Calculated properties

## monoclinic PdK2P2 in P2_1/m, No. 11, no spin
r²SCAN+rVV10 results
energy of formation: -0.4 eV per atom

## CsPd4CdTe2 in P4/mmm
r2SCAN meta-GGA results
energy of formation: -0.4 eV per atom